First-principles data

Crystal; Theory; Nearest-neighbour distance to Rh at the preferred adsorption site [angstrom]; Δz from the clean surface's topmost atom, at the most stable binding site [angstrom]; net Bader charge at the lowest-energy adsorption site [e]; abs(ms) of the adatom from Hirshfeld partitioning, lowest-energy adsorption site [μ_B]
isolated H adatom on Rh(110); GGA-PBEsol; 1.83; 0.54; -0.14; 0.00